DFT results

With r2SCAN, we obtain for HfZr3Ge2Si6 (C2) (remark: doubtful: it includes the strain energy of another functional's geometry) a formation energy referenced to the C2 phases of Hf₂GeSi₃ and Zr₂GeSi₃ of 0.454 meV/atom.